Compound & Symmetry & System & Method & Remark & Result & lab value \\
\hline
ordered AlP$_{0.5}$As$_{0.5}$ & R3m & - & AM05 & - & calculated smallest direct gap 2.193 eV & - \\
GeN$_{2}$OSi & Cm & neutral V$_{Ge}$, 30-atom cell & GGA-PBEsol & - & net spin moment of the cell 4 μB & - \\
WVO4 & Cmmm & (100) surface, 10.0 Å film & GGA-PBE & - & surface energy 1.07 J/m2 & - \\
ordered AlTe$_{0.5}$Se$_{0.5}$ & R3m & - & HSE06 & - & calculated band gap 1.61 eV & - \\
CN$_{2}$Nb$_{3}$ & P$\bar{6}$m2 & W$_{Nb}$ (next to 3 C and 3 N), 1 in 12 & GGA-PBEsol & - & substitution energy 0.49 eV & - \\
Rb$_{2}$S$_{3}$ (rubidium trisulfide) & Cmc2$_{1}$ & (100) facet, 11.0 Å film & HSE06@PBE & - & calculated smallest direct gap 2.492 eV & - \\
ordered W$_{0.5}$Mo$_{0.5}$O$_{3}$ & Pm & atomically thin sheet, 2 layers & GGA-PBEsol & - & calculated smallest direct gap 1.360 eV & - \\
VOCl (vanadium(III) oxide chloride) & Pmmn & - & LDA+U & - & largest spin moment on one atom 1.855 μB & ordered moment 1.48 μB (orthorhombic, for V, 4 K) \\
ordered Cd$_{0.25}$Hg$_{0.25}$Zn$_{0.5}$Se$_{0.5}$S$_{0.5}$ & Pm & In$_{Hg}$, 1 in 4 & GGA-PBEsol & - & substitution energy -0.06 eV & - \\
HfMoN$_{2}$ (11$\bar{2}$0) & P$\bar{6}$m2 & 7.2 Å film & PW91 & doubtful: it includes the strain energy of another functional's geometry & surface energy 1.40 J/m2 & - \\
In$_{2}$Si$_{2}$O$_{7}$ (indium disilicate) & C2/m & (110) facet, 5.2 Å film & GGA-PBEsol & doubtful: it includes the strain energy of another functional's geometry & surface energy 1.15 J/m2 & - \\
Na2ClBr & R-3m & neutral Cl vacancy, 28-atom cell & GGA-PBE & - & mean outward shift of the defect site's first shell of neighbours 0.025 Å; largest shift of a host atom 0.029 Å & - \\
TiNiSi2 & Pmm2 & - & r²SCAN & - & density of states within about 0.4 eV of the Fermi level 0.477 states/eV per atom & - \\
YF3 & Pm-3m & Sn substituting for Y, 1 in 8 & GGA-PBE & - & net spin moment of the cell 0.927 μB; largest spin moment on one atom 0.421 μB & - \\
C$_{2}$SiTi & P3m1 & - & GGA-PBEsol & - & calculated widest gap near the Fermi level 1.072 eV; calculated gap between filled and empty levels 1.072 eV & - \\
hcp scandium (0001) & P6$_{3}$/mmc & 10.2 Å film & rSCAN & - & work function 3.80 eV & Sc (hcp, P63/mmc): work function 3.5 eV \\
WTi3O8 & Cmmm & Bi substituting for Ti (site 1 of 2), 1 in 6 & LDA & doubtful: it includes the strain energy of another functional's geometry & substitution energy 6.54 eV & - \\
ordered Hf$_{0.5}$Zr$_{0.5}$N & P$\bar{6}$m2 & - & TPSS & - & density of states within about 0.4 eV of the Fermi level 0.272 states/eV per atom & - \\
NbC (niobium(IV) carbide) & F$\bar{4}$3m & (110) facet, 8.5 Å film & PET-OMat-S (machine-learned potential) & - & surface energy 1.81 J/m2 & NbC (Fm-3m): mean surface energy 2.35 J/m² \\
SnSiC2 & P-4m2 & - & LDA & - & density 5.593 g/cm³; mean distance to the nearest neighbour 1.972 Å; mean distance from Si to its 4 nearest neighbours 1.919 Å; mean distance from Sn to its 4 nearest neighbours 2.131 Å & - \\
lonsdaleite-type tin (0001) & - & 15.4 Å film, hydrogen-capped & GGA-PBE & - & work function 4.52 eV & - \\
NiSi$_{4}$Ta$_{3}$ & Pm & - & GGA-PBE & - & density of states within about 0.4 eV of the Fermi level 0.427 states/eV per atom & - \\
ordered HfS$_{0.5}$Se$_{0.5}$Te & P3m1 & I$_{S}$, 1 in 4 & LAK & doubtful: it includes the strain energy of another functional's geometry & substitution energy 0.76 eV & - \\
KI & Pm-3m & (110) surface, 6.1 Å film & PBE+SOC & doubtful: it includes the strain energy of another functional's geometry & surface energy 0.16 J/m2 & KI (Fm-3m): surface energy 0.139 J/m² ((001) face, extrapolated to 0 K, cleavage or contact angle) \\
Ga2PAs & P3m1 & (11-20) surface, 5.9 Å film & GGA-PBEsol & - & ionization potential 5.47 eV & - \\
HfN$_{3}$Ti$_{2}$ & I4/mmm & - & PET-OMat-S (machine-learned potential) & - & shear modulus (Hill average) 147.5 GPa; Young's modulus (Hill average) 371.4 GPa; elastic constant C11 464.6 GPa; elastic constant C12 198.4 GPa; elastic constant C13 125.4 GPa; elastic constant C33 488.9 GPa & - \\
CCr$_{2}$Mo$_{2}$N$_{3}$ & P3m1 & - & LDA & - & density of states within about 0.4 eV of the Fermi level 0.511 states/eV per atom & - \\
Hf$_{3}$O$_{8}$W (100) & Cmmm & 3.4 Å film & LDA & - & density of states within about 0.2 eV of the Fermi level 1.012 states/eV per atom & - \\
Ge$_{6}$Sc$_{5}$Ta$_{5}$ & Pm & Bi$_{Ge}$ (site 3 of 6), 16.7% Bi & r²SCAN+SOC & - & density of states within about 0.4 eV of the Fermi level 0.623 states/eV per atom & - \\
Pd4SiGe3 & Pm & - & GGA-PBEsol & - & formation energy -0.53 eV/atom & - \\
ordered Al$_{0.5}$Ga$_{0.5}$P$_{0.5}$As$_{0.5}$ & Pm & - & LDA & - & energy of mixing from Al2PAs and Ga2PAs in the Pmn21 structure 3.422 meV/atom & - \\
rhombohedral Sb2Te3 & R-3m & sheet, 2 layers & r²SCAN+D3(BJ) & - & electron affinity 4.22 eV & - \\